orthorhombic ordered Mg₀.₅Hg₀.₂₅Cd₀.₂₅S in Pmn2₁; r²SCAN+rVV10; shear modulus: 17 GPa; Young's modulus: 47 GPa
tetragonal LuTiSb in I4/mmm; r²SCAN; volume: 22.6 Å³/atom
AlTi3N2 in P63/mmc, no spin; r²SCAN; volume: 11.8 Å³/atom
triclinic LaNi₂AsO₆ in P1; r²SCAN+U+rVV10; shear modulus: 54 GPa; Young's modulus: 140 GPa
monoclinic Mg₂CdTe₃ in Cc; r²SCAN+rVV10; bulk modulus: 40 GPa
tetragonal CuGa₂AsS₂ in I4̄m2; DD-r²SCANH with spin-orbit coupling; excess of the least direct gap over the band gap by DD-r2SCANH: 0.00 eV
Hf3GaN in Cmcm, (011) surface; r²SCAN; work function: 3.74 eV
monoclinic CaGa₄O₇ in C2/c; r²SCAN+rVV10 (remark: or more); hole mass in the heaviest direction: 50 mₑ
tetragonal ordered Mg₀.₅Hg₀.₅SiP₂ in I4̄; HSE06; computed least direct gap: 2.20 eV
KMgIn3 in I-4m2; r²SCAN; computed band gap: 0.00 eV
tetragonal LaMnSi in P4/nmm; r²SCAN; volume: 22.2 Å³/atom
monoclinic ordered Ba₁.₇₅Sr₁.₂₅MoN₄ in P2₁, molybdenum-site osmium (Os_Mo); r²SCAN, against HSE06's band edges; defect's donor level, below the conduction-band bottom: 0.84 eV; defect's acceptor level, above the valence-band top: 2.87 eV; defect's deepest level, from the nearer band edge: 1.35 eV